Within RPBE, Fe2P-type Pd₂Ge is found to have an E_f of -0.51 eV per atom.
Cr2 K3 P3 S12 (#14) was studied in DFT (LDA) (remark: it relaxed far from the starting structure), where its calculated lowest direct bandgap equals 1.32 eV.